Computed values

(100) YTaO₄ surface in Pmn2₁, No. 31, 3.5 Å thick layer by HSE06 → EA 1.59 eV
Ti4NiAgAl6 in Imm2, neutral Al vacancy (site 2 of 6), 24-atom cell by r2SCAN → electron spin polarization in an energy window around E_F -5.10 %, maximum atom-resolved spin moment 0.742 μ_B
CsAlCl₄ in Pnma, No. 62, S_{Cl} (site 1 of 3), 1 in every 32 substituted by r2SCAN+D3(BJ)-ATM → substitutional energy 2.98 eV
Zr₄Co₇Ge₆ in Im-3m, No. 229, Ge_{Co} (q = 0) (6-fold site), 34-atom supercell, referenced to the pure elements by PBEsol → defect formation energy 3.36 eV
Y₈GeSe₃S₃ in R-3m, No. 166, V_{Y} (q = 0) (5-fold site), 30-atom supercell, referenced to the pure elements by r2SCAN+D3(BJ)-ATM+SOC (remark: doubtful: it includes the strain energy of another functional's geometry) → defect formation energy 2.48 eV
(110) Ti₅RhPd₄ surface in P4/mmm, No. 123, 8.0 Å thick layer by HSE06 (remark: doubtful: it includes the strain energy of another functional's geometry) → γ_surf 1.93 J/m²
CaCoGa₄ in Pmma, No. 51 by PBEsol → lowest optical phonon frequency at Γ (imaginary shown as negative) 74.75 cm-1
YSc₂InN₄ in Imma, No. 74 by r2SCAN → directionally averaged hole effective mass (harmonic mean) 0.440 mₑ
(110) Tl₂ReCl₂Br₄ surface in C2/m, No. 12, 11.5 Å thick layer by r2SCAN (remark: not the ground state) → magnetic moment per atom 0.33 μB per atom
TaSn₃S₇Se in P3m1, No. 156, Se_{S} (q = 0) (site 7 of 7), 36-atom supercell by rev-vdW-DF2 → DOS near E_F (about ±0.4 eV) 0.204 states/eV per atom
Ag2Ga3Sn3 in C222 by r2SCAN → DOS near E_F (about ±0.4 eV) 0.368 states/eV per atom
NaPSe₃ in C2/m, No. 12 by HSE06 → calculated bandgap 2.18 eV
TaNb4Se4 in I4/m by PET-MAD-S 1.6 (machine-learned potential) → atomic volume 18.9 A^3/atom
Hf₂FeSi₂ in C2/m, No. 12, Heᵢ (q = 0), 30-atom supercell by r2SCAN-L → DOS near E_F (about ±0.4 eV) 0.531 states/eV per atom
PdZn₈ in I4/mmm, No. 139 by r2SCAN+SOC (remark: doubtful: it includes the strain energy of another functional's geometry) → formation enthalpy -0.14 eV atom⁻¹
G-phase MnAl₁₂, W_{Mn}, 1 in every 4 substituted by r2SCAN-L (remark: doubtful: it includes the strain energy of another functional's geometry) → substitutional energy 0.30 eV
ordered Hf₀.₂Zr₀.₈C in C2/m, No. 12, Ti_{Zr} (site 1 of 2), 1 in every 12 substituted by r2SCAN → substitutional energy 0.56 eV
SnNb2O6 in C2/c, Zr substituting for Nb, 25% Zr by r2SCAN+D3(BJ) → total spin moment m_s of the cell 1 μ_B, maximum atom-resolved spin moment 0.156 μ_B
Ru₂NiB₂ in P4/mbm, No. 127, Co_{Ru}, 1 in every 16 substituted by HSE06 → DOS near E_F (about ±0.4 eV) 0.426 states/eV per atom
ramsdellite TiO2 in Pnma, Ge substituting for O (site 2 of 2), 1 in 16 by rMS-RPBEl → total spin moment m_s of the cell 2 μ_B, maximum atom-resolved spin moment 0.410 μ_B
LaRuSbO6 in P312 by HSE06 → formation enthalpy -1.97 eV atom⁻¹
ScSbSe₃ in R3m, No. 160, nanosheet, 1-layer by PET-OMAD-S+D3(BJ) (machine-learned potential) → formation enthalpy -0.84 eV atom⁻¹
GaAlSb2 in Pmn21, (100) surface, 8.7 Å film by MS1 → EA 3.81 eV
RbHg2InTe4 in I222, (010) surface, 4.4 Å film by mTASK → EA 2.44 eV
Sc₂BiO in P4/nmm, No. 129, V_{O} (q = 0), 32-atom supercell by LDA → DOS near E_F (about ±0.4 eV) 0.496 states/eV per atom
Y₆BiO₁₂ in R-3, No. 148, N_{O} (4-fold site), 4.17% N substitution by LDA → DOS near E_F (about ±0.4 eV) 0.082 states/eV per atom
FrCrN₂ in Fd-3m, No. 227, Mo_{Cr}, 1 in every 8 substituted by r2SCAN (remark: doubtful) → substitutional energy -0.40 eV
Cu₃Nb₂O₈ in P-1, No. 2, Ca_{Cu} (site 1 of 2), 1 in every 6 substituted by PBEsol (remark: not the ground state) → substitutional energy -5.26 eV
GaBAs2 in P3m1, neutral B-on-As antisite (site 2 of 6), 48-atom cell by PBEsol → calculated E_LUMO − E_HOMO 0.000 eV, calculated largest E_g near the Fermi energy 0.452 eV
ordered In₀.₄Al₀.₆P₀.₈Sb₀.₂ in R3m, No. 160 by LDA → directionally averaged hole effective mass (harmonic mean) 0.256 mₑ
K₂H₂FeOF₅ in C2/c, No. 15, Oᵢ (q = 0), 44-atom supercell by r2SCAN+rVV10 → total spin moment m_s of the cell 20 μ_B, maximum atom-resolved spin moment 4.137 μ_B
Cd5ZnS5Te in Cm, As substituting for S (site 3 of 5), 1 in 15 by HSE06 → calculated largest E_g near the Fermi energy 1.250 eV, calculated E_LUMO − E_HOMO 0.000 eV